According to r2SCAN+D3(BJ), a (10-10)-oriented surface of hexagonal Mg-Pd-Ga compound Mg₂PdGa₃ in P6₃/mmc (9.0 Å film) has a work function of 3.87 eV.
At the PBEsol+D3(BJ) level, SrSbO3 in R3 shows an electron effective mass of 1.12 m_e.
According to SevenNet-l3i5 (machine-learned potential), a (10-10)-oriented surface of hexagonal tungsten boride WB₄ in P6₃/mmc (7.6 Å film) has a surface energy of 2.20 J/m2.
According to HSE06 hybrid DFT, hexagonal Pd-In compound Pd₃In in P6₃/mmc has a density of states within about 0.4 eV of the Fermi level of 0.412 states/eV per atom.
At the HSE06 hybrid DFT level, a (10-10)-oriented surface of trigonal indium aluminum arsenide In₅AlAs₆ in P31m (6.4 Å film) shows a theoretical smallest direct gap of 1.847 eV.
According to r2SCAN+rVV10, Bi substituting for Sb in tetradymite-type Sb2SeTe2 in R-3m (1 in 14) has a substitution energy of -0.36 eV.
According to TASK, trigonal indium gallium nitride In₂GaN₃ in P-3m1 has a theoretical smallest direct gap of 1.515 eV.
According to DFT-LDA, a gallium atom occupying a germanium lattice site (site 3 of 4) in a sheet of Ge₄SSe₃ (1 in 16) has a work function of 4.58 eV.
According to N12, the (010) surface of PbCd2ZnSe4 in Cm (10.6 Å film) has an electron affinity of 3.70 eV.
According to DSH, a sodium atom occupying a strontium lattice site in monoclinic strontium bismuth oxide SrBi₂O₄ in C2/m (1 in 4) has a theoretical gap between filled and empty levels of 2.461 eV, a net spin moment of the cell of 1 μB and a largest spin moment on one atom of 0.770 μB.
According to PET-OMat-S (machine-learned potential), Mn3Ge2 in R-3m has a shear modulus (Hill average) of 71.89 GPa, a Young's modulus (Hill average) of 174.5 GPa, an elastic constant C11 of 243.4 GPa, an elastic constant C12 of 89.33 GPa, an elastic constant C13 of 16.28 GPa and an elastic constant C33 of 202.3 GPa.
At the DFT-LDA level, a two-dimensional crystal of rhombohedral SiP in R3m (2 layers) shows an ionization potential of 5.83 eV.